We ran MACE-MPA-0 (machine-learned potential) on AgAuIn8 (#21) and found that its lowest optical phonon at the zone centre (negative if imaginary) is 29.25 cm⁻¹.

When Nb2Ru5 (R-3m) is calculated with PET-OMAD-S (machine-learned potential), the lowest optical phonon at the zone centre (negative if imaginary) is 30.94 cm⁻¹.

When PtPd15 (#187) is calculated with SevenNet-l3i5 (machine-learned potential), the lowest optical phonon at the zone centre (negative if imaginary) is 58.19 cm⁻¹.

When Pb4Ga4GeS12 (#114) is calculated with PET-OMAD-S (machine-learned potential), the lowest optical phonon at the zone centre (negative if imaginary) is 27.84 cm⁻¹.